Calculated properties

r²SCAN gives an ultrathin sheet of tin molybdenum selenide (SnMoSe₄) an electronic density of states near the Fermi level (within about 0.2 eV) of 0.312 states/eV per atom. r²SCAN gives vacancy-ordered double perovskite Rb2WCl6 (space group Fm-3m) an electronic density of states near the Fermi level (within about 0.2 eV) of 1.253 states/eV per atom, a Hill shear modulus of 7.82 GPa, a modulus of elasticity (Hill average) of 20.09 GPa, a stiffness matrix element C11 of 22.43 GPa, a stiffness matrix element C12 of 11.99 GPa and a stiffness matrix element C44 of 10.27 GPa. revTPSS gives HfZrTi2Si4 (space group Pm) an electronic density of states near the Fermi level (within about 0.2 eV) of 0.272 states/eV per atom. GGA-PBE gives intermetallic MoAl₃ (space group I4/mmm) (uniaxially strained by -0.8% along [110]) an electronic density of states near the Fermi level (within about 0.2 eV) of 0.765 states/eV per atom, an average band velocity magnitude at EF of 3.140 10⁵ m/s, a strain energy of 0.838 meV/atom and a uniaxial stress σ (positive in tension) of -2.271 GPa.